Simulation summary

Hf₂ZrS₃Se₃ (space group P3m1) by PBE+D3(BJ) → formation energy -1.51 eV/atom
Li₂CuVS₄ (space group P-42m) by GGA-PBEsol → a 5.896 angstrom, c 5.288 angstrom